Calculations on CHOH* → CH* + OH* on Ir(100) with rev-vdW-DF2 (remark: not checked against measurements) yield an energy change of the surface reaction, each species adsorbed on its own of -0.84 eV.

Calculations on CHC(O)CHCO* + O* -> CC(O)CHCO* + OH* on Rh (100) with optB88-vdW//rev-vdW-DF2 (remark: not checked against measurements) yield an energy change of the surface reaction, each species adsorbed on its own of 0.04 eV.